When a substitutional Hg impurity at the Ga site (site 1 of 5) in trigonal InGa₅N₆ in P3m1 (substitution level 1/15) is calculated with r²SCANh (remark: doubtful), the net spin moment of the cell is 0.115 μB and the largest spin moment on one atom is 0.025 μB.
We ran HSEsol on trigonal Cu₂InAlO₄ in P3̄m1 and found that its calculated band gap is 2.02 eV.
We ran DFT-LDA on a neutral N interstitial in B1 GaN (supercell of 32 atoms) (remark: doubtful: the moment doesn't fit the electron count, so bands are partly filled on this k-mesh) and found that its net spin moment of the cell is 0.556 μB and its largest spin moment on one atom is 0.130 μB.
We ran PET-OMat-S (machine-learned potential) on Ta3Ge2Si4 in C2 and found that its volume is 15.3 Å³ per atom.